crystal	symmetry	system	theory	remark	E_f [eV]
SrScPt2In	I-4m2	neutral Sc vacancy, 25-atom cell, from the pure elements	r2SCAN+SOC	doubtful: it includes the strain energy of another functional's geometry	2.26
tetragonal Al₅In	No. 123	neutral antisite indium on the aluminum sublattice (site 2 of 3), In-rich environment, 54 atoms per supercell	PBEsol	-	0.66
Ti₂CGe MAX phase	-	neutral carbon self-interstitial, 32-atom simulation cell, with respect to the elemental phases	LDA	doubtful: it includes the strain energy of another functional's geometry	2.63
triclinic Al₂Ga₅InSb₈	No. 1	neutral antisite gallium on the aluminum sublattice (site 1 of 2), 32-atom simulation cell, with respect to the elemental phases	PET-MAD-S 1.6 (machine-learned potential)	-	0.06
orthorhombic Sn₂GeSiO₈	No. 44	neutral oxygen self-interstitial, 36-atom simulation cell, with respect to the elemental phases	PBEsol	-	2.02
Ba2AuO2Cl	R-3m	neutral Au vacancy, 42-atom cell, from the pure elements	PBEsol	-	1.73
trigonal Pd₆Ge₂S	No. 157	neutral germanium vacancy, 27-atom simulation cell, with respect to the elemental phases	PBEsol	-	1.91
Zn8SSe7	P3m1	neutral Se vacancy (site 5 of 7), 48-atom cell, from the pure elements	HSE06	doubtful: it includes the strain energy of another functional's geometry	3.78
RbCaVCl6	P312	neutral V interstitial, 27-atom cell, from the pure elements	PBEsol	-	-0.32
TaCu2Al	P4/mmm	neutral Al-on-Cu antisite, 32-atom cell, from the pure elements	r²SCAN	-	-0.02
trigonal Pb₂CaTe₃	No. 164	neutral calcium vacancy, 24-atom simulation cell, with respect to the elemental phases	PBEsol	-	4.62
cubic NiPdScMg	No. 216	neutral palladium vacancy, 32-atom simulation cell, with respect to the elemental phases	r2SCAN+rVV10	-	1.85
Mg2Pt5Cu	I4/mmm	neutral Mg vacancy, 32-atom cell, from the pure elements	PBEsol	-	3.38
cubic InCa₆O₈	No. 225	neutral calcium self-interstitial, 30-atom simulation cell, with respect to the elemental phases	PET-MAD-S 1.6 (machine-learned potential)	-	-8.77
trigonal NbZr₄HfN₆	No. 156	neutral zirconium vacancy (site 2 of 4), 36-atom simulation cell, with respect to the elemental phases	HSE06	doubtful: it includes the strain energy of another functional's geometry	2.80
trigonal Ti₆N₂O	No. 162	neutral titanium vacancy, 27-atom simulation cell, with respect to the elemental phases	HSE06	doubtful: it includes the strain energy of another functional's geometry	3.96